Computed values

ordered Cs0.5Rb0.5S (Imm2, orthorhombic) by r2SCAN → softest optical mode frequency at q = 0 (negative if unstable) 56.10 cm⁻¹, Tr(κ_L)/3 at 300 K 1.065 W m-1 K-1, isotopically pure lattice thermal conductivity κ_pure at 300 K, averaged over x, y and z 1.063 W m-1 K-1
ZnSnAs2 (R3m, rhombohedral) by HSE06 → mean density of states in a window of roughly ±0.2 eV centred on E_F 0.015 states/eV per atom
Fe5Ga (Cmmm, orthorhombic) by PBEsol → speed of sound (longitudinal, polycrystalline) 5.783 km s⁻¹, S-wave velocity of the polycrystalline material 2.998 km s⁻¹, Debye temperature from elastic wave velocities 445.1 K
Po3Se4S2 (P1, triclinic) by SCAN (remark: doubtful: it includes the strain energy of another functional's geometry) → energy of mixing ΔE_mix (reference states: PoSe2 and PoS2, both in space group C2/m) 5.129 meV per atom
YPd (Cmcm, orthorhombic), uniaxial strain ε = -2.4% along [010] by MACE-MPA-0 (machine-learned potential) → V/N 22.8 A^3/atom
h-ZrRuP (P-62m, hexagonal) by r²SCAN+rVV10 (remark: doubtful: the average over energy may be far from the value at the Fermi level itself, and can even change the other way) → mean density of states in a window of roughly ±0.2 eV centred on E_F 0.607 states/eV per atom
CdTiBr6 (R-3, rhombohedral) by PBEsol → V/N 27.1 A^3/atom
MgCdSSe (P4/mmm, tetragonal) by LDA → mean density of states in a window of roughly ±0.2 eV centred on E_F 0.104 states/eV per atom
CaIrMnSi2 (I-4m2) by PBEsol+DMFT → largest persistent d-electron local moment in the paramagnet 2.482 μ_B, largest equal-time local magnetic moment of any d shell 2.897 μ_B
Ta6NiPt (Pm-3, cubic) by WC → calculated E_gap 0.00 eV
WSi3O8 (Immm) by HSE12 → V/N 8.6 A^3/atom
TiNbAlC (P-3m1, trigonal) by mBEEF → V/N 14.0 A^3/atom
Hf3NbBi2P2 (P3m1, trigonal), in the unit cell of Hf3ZrBi2P2 by PET-OMAD-S (machine-learned potential) (remark: without LO-TO splitting) → highest Γ-point phonon frequency 388 cm⁻¹
BiSbP2S2 (P1, triclinic) by rVV10 → V/N 27.4 A^3/atom
Os2B3 (P63/mmc, hexagonal) by SCAN+rVV10 → V/N 9.4 A^3/atom
LiThNS (R-3m, rhombohedral) by optPBE-vdW (remark: without LO-TO splitting) → highest Γ-point phonon frequency 550 cm⁻¹